With r2SCAN meta-GGA, we obtain for Cl at a vacancy trap on the C sublattice of tantalum monocarbide [Fm-3m] (Cl coordinated by 6 Ta and 12 C, vacancy formation energy included, Cl referenced to Cl2 gas and removed C to elemental C) (remark: not checked against measurements) a solution energy without ZPE correction of 3.14 eV and a dissolution energy including zero-point vibrational energy of 3.18 eV.
Calculations on H at a vacancy trap on the C sublattice of Ti2CN [I41/amd] (H coordinated to 6 Ti, one N atom shifted from its own site onto the C sublattice, vacancy formation energy included, H referenced to H2 gas and removed C to elemental C) with r2SCAN meta-GGA (remark: not checked against measurements) yield a solution energy without ZPE correction of 0.74 eV and a dissolution energy including zero-point vibrational energy of 0.75 eV.